DFT results

According to r2SCAN shifted to the HSE06 gap, X2-LSO (#15) has a refractive index at long wavelengths of 1.80, an electronic permittivity of 3.25, a refractive index at 589 nm of 1.82, a birefringence at long wavelengths of 0.022, a birefringence at 589 nm of 0.023 and a Abbe number of 61. As measured, Lu2SiO5 (C2/c) has a refractive index of 1.82 (298 K, Ce-activated).
According to r2SCAN+rVV10 shifted to the HSE06 gap, triclinic C5H12CuN2O4 (#2) has a refractive index at long wavelengths of 1.64, an electronic permittivity of 2.71, a refractive index at 589 nm of 1.67, a birefringence at long wavelengths of 0.092, a birefringence at 589 nm of 0.108 and a Abbe number of 32.
According to r2SCAN+U shifted to the HSE06 gap, orthorhombic manganese iron oxide (Mn3Fe2O8) (#31) has a refractive index at long wavelengths of 3.18, an electronic permittivity of 10.1, a refractive index at 589 nm of 2.13, a birefringence at long wavelengths of 0.890, a birefringence at 589 nm of 0.894 and an onset of direct absorption at 1 per μm of 0.62 eV.
At the r2SCAN shifted to the HSE06 gap level, rhombohedral protactinium neptunium oxide (Pa2NpO7) (#166) shows a refractive index at long wavelengths of 2.20, an electronic permittivity of 4.85, a refractive index at 589 nm of 2.26, a birefringence at long wavelengths of 0.026, a birefringence at 589 nm of 0.019 and a Abbe number of 25.
According to r2SCAN shifted to the HSE06 gap, monoclinic lithium copper fluoride (LiCuF3) (#9) has a refractive index at long wavelengths of 1.54, an electronic permittivity of 2.37, a refractive index at 589 nm of 1.56, a birefringence at long wavelengths of 0.046, a birefringence at 589 nm of 0.052 and a Abbe number of 30.
According to r2SCAN+rVV10 shifted to the HSE06 gap, hexagonal Fr3IO (#194) has a refractive index at long wavelengths of 1.92, an electronic permittivity of 3.68, a refractive index at 589 nm of 2.00, a birefringence at long wavelengths of 0.011, a birefringence at 589 nm of 0.027 and an onset of direct absorption at 1 per μm of 2.68 eV.
At the r2SCAN shifted to the HSE06 gap level, monoclinic calcium indium ruthenium oxide (Ca2InRuO6) (#12) shows a refractive index at long wavelengths of 2.28, an electronic permittivity of 5.19, a refractive index at 589 nm of 2.44, a birefringence at long wavelengths of 0.043, a birefringence at 589 nm of 0.081 and an onset of direct absorption at 1 per μm of 2.59 eV.
According to r2SCAN+rVV10 shifted to the HSE06 gap, monoclinic magnesium telluride (Mg2Te3) (#15) has a refractive index at long wavelengths of 3.16, an electronic permittivity of 9.96, a refractive index at 589 nm of 4.23, a birefringence at long wavelengths of 0.896, a birefringence at 589 nm of 2.056 and an onset of direct absorption at 1 per μm of 2.14 eV.
According to r2SCAN+U shifted to the HSE06 gap, monoclinic iron oxide (Fe15O16) (#12) has a refractive index at long wavelengths of 2.23, an electronic permittivity of 4.98, a refractive index at 589 nm of 2.38, a birefringence at long wavelengths of 0.166, a birefringence at 589 nm of 0.277 and an onset of direct absorption at 1 per μm of 2.59 eV.
At the r2SCAN+rVV10 shifted to the HSE06 gap level, orthorhombic cesium palladium uranium selenide (Cs2Pd3USe6) (#69) shows a refractive index at long wavelengths of 2.63, an electronic permittivity of 6.89, a refractive index at 589 nm of 2.85, a birefringence at long wavelengths of 0.220, a birefringence at 589 nm of 0.265 and an onset of direct absorption at 1 per μm of 1.67 eV.
According to r2SCAN+rVV10 shifted to the HSE06 gap, orthorhombic francium plutonium oxide (Fr2PuO3) (#36) has a refractive index at long wavelengths of 1.91, an electronic permittivity of 3.63, a refractive index at 589 nm of 1.95, a birefringence at long wavelengths of 0.086, a birefringence at 589 nm of 0.104 and a Abbe number of 29.
According to r2SCAN shifted to the HSE06 gap + SOC, trigonal barium lead tantalum oxide (Ba3PbTa2O9) (#164) has a refractive index at long wavelengths of 2.12, an electronic permittivity of 4.51, a refractive index at 589 nm of 2.19, a birefringence at long wavelengths of 0.023, a birefringence at 589 nm of 0.031 and a Abbe number of 23.